Within HSE, interstitial H paired with a Si dopant on an Al site in zinc-blende AlAs (in its lowest form at each charge) (remark: the pair may not be bound; not checked against measurements) is found to have a shift of the defect formation energy on -1.5% hydrostatic volume change, q = +2, Fermi level pinned at the valence band maximum of 51 meV, a shift of the defect formation energy on +1.5% hydrostatic volume change, q = +2, Fermi level pinned at the valence band maximum of -52 meV, an E_f(ε) − E_f(0) for charge state q = +2 with EF at the VBM, biaxial strain ε = -2% in the (001) plane, most favorable orientation of 193 meV, an E_f(ε) − E_f(0) for charge state q = +2 with EF at the VBM, biaxial strain ε = +2% in the (001) plane, most favorable orientation of 145 meV, a change in defect formation energy at -1% strain under uniaxial stress along [110] for charge state +2, most favorable orientation, Fermi level at the VBM of 128 meV and a change in defect formation energy at +1% strain under uniaxial stress along [110] for charge state +2, most favorable orientation, Fermi level at the VBM of 18 meV.